DFT results

Crystal & Space group & Case & Theory & Remark & Result \\
\hline
ThSe & Pm-3m & (110) surface, 10.2 Å film & PBEsol & - & density of states within about 0.2 eV of the Fermi energy 1.330 states/eV per atom \\
CuAg$_2$Co & P3m1 & - & PBEsol+DMFT & - & maximum dynamically screened moment of a d shell in the paramagnetic state 1.657 Bohr magnetons; maximum short-time (τ = 0) d-shell moment 1.881 Bohr magnetons \\
filled skutterudite Fe$_4$CaSb$_{12}$ & - & As$_{\mathrm{Sb}}$, 1 in 24 & r²SCAN & - & density of states within about 0.4 eV of the Fermi energy 0.429 states/eV per atom; spin polarization ratio near the Fermi energy -80.74 %; net magnetic moment of the simulation cell (spin only) 3.979 Bohr magnetons; largest on-site spin moment 0.855 Bohr magnetons \\
Ni$_3$Sr$_2$ & P$\bar{3}$m1 & (10$\bar{1}$0) surface plane, 3.5 Å film & PET-OMat-S (machine-learned potential) & - & surface energy σ 1.12 J/m² \\
Ru$_3$SrBa$_2$O$_9$ & R$\bar{3}$m & - & SevenNet-0 (machine-learned potential) & - & E$_{form}$ -1.80 eV atom⁻¹ \\
TaTi$_2$Sb & P4$_2$/mmc & Ta$_{\mathrm{Sb}}^{0}$, 32-atom cell, from the pure elements & r²SCAN & - & E$_{form}$ 0.75 eV \\
MoPt2-type Pt$_2$W & - & Zn$_{\mathrm{Pt}}$, 1 in 18 & PBEsol & - & cell length a 2.756 Å; length of lattice vector b 3.948 Å; cell length c 8.237 Å; average of the 12 shortest interatomic distances from the doping site 2.763 Å; relative change in volume per atom -0.217 % \\
In$_2$Lu$_6$S$_7$O$_5$ & P1 & - & MACE-MPA-0 (machine-learned potential) & doubtful: the cell and its end members may not have kept one structure & ΔE$_{mix}$ vs. R$\bar{3}$ Lu$_3$InO$_6$ and R$\bar{3}$ Lu$_3$InS$_6$ 123.2 meV per atom \\